Simulation summary

| formula | space group | system | functional | result |
|---|---|---|---|---|
| Ba<sub>4</sub>RbSb<sub>3</sub>O | I4/mcm, #140 | (001) in-plane biaxial strain of +1% | DFT (PBE) | energy relative to the unstrained cell 1.010 meV/atom; mean in-plane stress, positive in tension 0.463 GPa |
| cubic perovskite TaKO<sub>3</sub> | - | (001) in-plane biaxial strain of -0.8% | DFT (PBEsol) | energy relative to the unstrained cell 2.853 meV/atom; mean in-plane stress, positive in tension -4.245 GPa |
| PbVS<sub>2</sub> | P6<sub>3</sub>/mmc, #194 | (11-20) in-plane biaxial strain of -2% | PET-MAD-S 1.6 (machine-learned potential) | energy relative to the unstrained cell 8.322 meV/atom; mean in-plane stress, positive in tension -3.469 GPa |
| Ru<sub>2</sub>GeSi | P2<sub>1</sub>, #4 | uniaxially strained by -1.6% along [010] | DFT (PBE) | energy relative to the unstrained cell 1.961 meV/atom; uniaxial stress, positive in tension -2.725 GPa |